Simulation summary

Formula, Symmetry, System, Functional, Remark, Result
trigonal MgRh3In2, P-3m1, "(10-10) slab, film thickness 15.5 Å", HSE03, -, calculated electronic band gap 0.0 eV
SrN, C2/m, -, DFT-LDA, -, calculated electronic band gap 0.0 eV
Ga5AlN5As, Cm, "neutral As-on-Ga antisite (site 5 of 5), 36-atom cell, from the pure elements", SevenNet-l3i5 (machine-learned potential), -, E_f 1.9 eV
orthorhombic Mn2ZrWO8, Cmmm, -, optB88-vdW, not the ground state, maximum local spin moment 3.561 μB
tetragonal CaLa4Au5, P4/mmm, "(110) slab, film thickness 10.4 Å", HSE06 hybrid DFT, -, density of electronic states g(E) within roughly 0.2 eV on either side of the Fermi level 0.663 states/eV per atom
orthorhombic Cs2Ru4AsP3, Amm2, -, DFT (PBEsol), -, bulk modulus K 50 GPa
tetragonal BaMg2Au2, I4/mmm, "neutral Mg vacancy (V_Mg), 25-atom supercell", DFT (PBEsol), -, density of electronic states g(E) within roughly 0.4 eV on either side of the Fermi level 0.492 states/eV per atom
NiAg2Al4, I4mm, "(100) surface, 7.1 Å film", EAM (force field), "doubtful: the cells may differ in a second way, such as a distortion that only some of them made, so their differences needn't come from the stated change", surface energy γ 1.3 J m-2
monoclinic Pt3Ni7, C2/m, "(110) slab, film thickness 14.0 Å", r2SCAN meta-GGA, -, surface energy γ 2.4 J m-2
cubic WZn6, Fm-3m, "Mo atom occupying a W lattice site (Mo_W), substitution level 1/4", DFT (PBEsol), -, density of electronic states g(E) within roughly 0.4 eV on either side of the Fermi level 0.580 states/eV per atom
MgPt2Ni, P4/mmm, "neutral Ni vacancy, 32-atom cell", DFT (PBEsol), -, density of electronic states g(E) within roughly 0.4 eV on either side of the Fermi level 0.891 states/eV per atom; spin polarisation of the electronic states near the Fermi level -15.24 %; maximum local spin moment 0.727 μB
monoclinic ZrPS, C2/m, "Br atom occupying a S lattice site (Br_S), substitution level 1/10", r2SCAN meta-GGA, -, density of electronic states g(E) within roughly 0.4 eV on either side of the Fermi level 0.143 states/eV per atom
Sc2Cu2Sn, Cmmm, "(110) surface, 15.8 Å film", HSE06 hybrid DFT, -, density of electronic states g(E) within roughly 0.2 eV on either side of the Fermi level 0.572 states/eV per atom
Ru2CoCuAl4, P4mm, "(110) surface, 6.3 Å film", HSE06 hybrid DFT, doubtful: it includes the strain energy of another functional's geometry, surface energy γ 2.0 J m-2
tetragonal NdCoSi3, I4mm, "(100) slab, film thickness 8.1 Å", DFT (PBEsol), -, avg. NN distance r_NN 2.370 Å; vertical distance between the film's topmost and bottommost nuclei 6.190 Å; shortest nearest-neighbor distance 2.180 Å
tetragonal Sc4FeGa3, P4/mmm, "(110) slab, film thickness 9.1 Å", r²SCAN+rVV10, -, calculated electronic band gap 0.0 eV